1. cubic cobalt nickel silicide Co₂NiSi (space group F-43m): r2SCAN ΔE_f -0.22 eV atom⁻¹
2. orthorhombic CsBeSbSiTe₂ (space group P222₁): HSE06+D3 ΔE_f -0.21 eV atom⁻¹
3. cubic lanthanum cobalt phosphide LaCo₄P₁₂ (space group Im-3): r2SCAN ΔE_f -0.56 eV atom⁻¹
4. Mo3NiPt2 (space group Pmmn): r2SCAN ΔE_f -0.23 eV atom⁻¹